First-principles data

CrFeCoGe (Imm2) by r2SCAN → bulk modulus B 168 GPa
W2IrPt (Pmmm) by r2SCAN → bulk modulus B 337 GPa
Mg2Pt5Cu (I4/mmm) by r2SCAN → bulk modulus B 191 GPa
Sc2NiS (Cmcm) by r2SCAN → bulk modulus B 104 GPa
Rh2TaGa (I4/mmm) by r2SCAN → bulk modulus B 243 GPa
LiTiTe2 (P-3m1) by r2SCAN → bulk modulus B 40 GPa
Sc2MgSn (P4/mmm) by r2SCAN → bulk modulus B 66 GPa
Ba2Zn3Sn4Ge (P-4m2) by r2SCAN → bulk modulus B 50 GPa
CaMo3(BO3)4 (C2) by r²SCAN+U → bulk modulus B 166 GPa
ScZrTe4 (P2/m) by r²SCAN+rVV10 → bulk modulus B 30 GPa
Sc3Hf5P8 (R-3m) by r2SCAN → bulk modulus B 132 GPa
CaRh4O8 (R-3m) by r2SCAN → bulk modulus B 94 GPa
C11H11NO5Zn (P-1) by r²SCAN+rVV10 → bulk modulus B 17 GPa
MoFeGe (F-43m) by r2SCAN → bulk modulus B 219 GPa
MnCr2Se3S (Cm) by r2SCAN → bulk modulus B 64 GPa
V2GaSn2 (Cmce) by r2SCAN → bulk modulus B 100 GPa
Ca2AuGa3Al4 (P-4m2) by r2SCAN → bulk modulus B 70 GPa
FeAgSn4 (I4/mcm) by r2SCAN → bulk modulus B 63 GPa
Pt2NiIn (P4/mmm) by r2SCAN → bulk modulus B 199 GPa
dissakisite-(La) (CaLaMgAl2Si3O12(OH)) by r2SCAN → bulk modulus B 135 GPa
Y7Al2Te2 (Imm2) by r2SCAN → bulk modulus B 58 GPa
ZrRh4Zn2In (P4/mmm) by r2SCAN → bulk modulus B 186 GPa
Ca4Cu3Ga (Pmm2) by r2SCAN → bulk modulus B 39 GPa
SrFeAuP (P4/nmm) by r2SCAN → bulk modulus B 70 GPa